Computed values

Task: estimate the PBEsol result for Ba₄Zr₂SnPbO₁₂ [I4/mmm].
Answer: electron effective mass m* 0.28 m_e

Task: estimate the PW91 result for Sr₂Ca₂SiGe [Pmn2₁].
Answer: electron effective mass m* 0.20 m_e

Q: What does revPBE give for LuBiAl₂O₆ [R3]?
A: The electron effective mass m* is 0.46 m_e.

Task: estimate the optB88-vdW result for Hf₃ZrO₈ [I4̄2m].
Answer: electron effective mass m* 0.87 m_e

Q: What does LDA give for a two-dimensional (2D) nanosheet of SnGeSe₂ [Pmc2₁] (1 layer)?
A: The electron effective mass m* is 0.31 m_e.

Q: What does PBEsol give for GeSn₃Si₂N₈ [Pm]?
A: The electron effective mass m* is 0.24 m_e.

Q: What does LDA give for a sheet of Hf2SnS6 [C2/m] (1 layer)?
A: The electron effective mass m* is 0.46 m_e.

Q: What does r²SCAN+D3(BJ) give for a two-dimensional (2D) nanosheet of Ga₄TeSeS₂ [Cm] (2 layers) (remark: doubtful)?
A: The electron effective mass m* is 0.27 m_e.